* V2RhAl2 (I4/mmm): r²SCAN field gradient Vzz (V) 3.95 ×10²¹ V/m², field gradient's asymmetry (V) 0.00, quadrupole coupling size (V) 4.97 MHz, highest NQR line (V) 1.07 MHz, field gradient Vzz (Rh) -6.20 ×10²¹ V/m², field gradient's asymmetry (Rh) 0.00
* Tl2Ba2CuO6 (I4/mmm): r2SCAN+U field gradient Vzz (Tl) -73.9 ×10²¹ V/m², field gradient's asymmetry (Tl) 0.00, field gradient Vzz (Ba) -1.32 ×10²¹ V/m², field gradient's asymmetry (Ba) 0.00, quadrupole coupling size (Ba) 7.55 MHz, highest NQR line (Ba) 3.77 MHz
* Ti₂Sb (Pnma): r²SCAN field gradient Vzz (Sb) 4.91 ×10²¹ V/m², field gradient's asymmetry (Sb) 0.69, quadrupole coupling size (Sb) 64.5 MHz, highest NQR line (Sb) 18.0 MHz
* Ta₃SCl₇ (Cm): r2SCAN+rVV10 field gradient Vzz (S) -1.13 ×10²¹ V/m², field gradient's asymmetry (S) 0.03, quadrupole coupling size (S) 1.89 MHz, highest NQR line (S) 0.947 MHz
* MnRhSn (P6₃/mmc): r²SCAN field gradient Vzz (Mn) -0.95 ×10²¹ V/m², field gradient's asymmetry (Mn) 0.00, quadrupole coupling size (Mn) 7.54 MHz, highest NQR line (Mn) 2.26 MHz, field gradient Vzz (Rh) 5.95 ×10²¹ V/m², field gradient's asymmetry (Rh) 0.00
* TlIn₂I₃ (P2₁/m): r2SCAN+rVV10 field gradient Vzz (Tl) 1.79 ×10²¹ V/m², field gradient's asymmetry (Tl) 0.23
* InAm₂NbO₇ (Imma): r²SCAN field gradient Vzz (In) 11.6 ×10²¹ V/m², field gradient's asymmetry (In) 0.68, quadrupole coupling size (In) 217 MHz, highest NQR line (In) 34.8 MHz, field gradient Vzz (Nb) 11.1 ×10²¹ V/m², field gradient's asymmetry (Nb) 0.36
* SiSeS (Ima2): r2SCAN+rVV10 field gradient Vzz (Si) 0.35 ×10²¹ V/m², field gradient's asymmetry (Si) 0.62, field gradient Vzz (Se) -31.9 ×10²¹ V/m², field gradient's asymmetry (Se) 0.40, field gradient Vzz (S) -12.7 ×10²¹ V/m², field gradient's asymmetry (S) 0.67
* Ca2RhZn3 (P63/mmc): r²SCAN field gradient Vzz (Zn) -3.21 ×10²¹ V/m², field gradient's asymmetry (Zn) 0.99, quadrupole coupling size (Zn) 9.47 MHz, highest NQR line (Zn) 2.51 MHz
* Y₈CoGa₂ (C2/m): r²SCAN field gradient Vzz (Co) 0.99 ×10²¹ V/m², field gradient's asymmetry (Co) 0.61, quadrupole coupling size (Co) 10.0 MHz, highest NQR line (Co) 2.06 MHz, field gradient Vzz (Ga) 2.90 ×10²¹ V/m², field gradient's asymmetry (Ga) 0.39
* Nb6RuIr5 (C2/m): r²SCAN field gradient Vzz (Ru) 6.53 ×10²¹ V/m², field gradient's asymmetry (Ru) 0.07, quadrupole coupling size (Ru) 72.7 MHz, highest NQR line (Ru) 21.8 MHz
* Y₂Rh₅B₄ (Fmmm): r²SCAN field gradient Vzz (Y) 7.38 ×10²¹ V/m², field gradient's asymmetry (Y) 0.90, field gradient Vzz (B) 0.74 ×10²¹ V/m², field gradient's asymmetry (B) 0.78, quadrupole coupling size (B) 0.730 MHz, highest NQR line (B) 0.400 MHz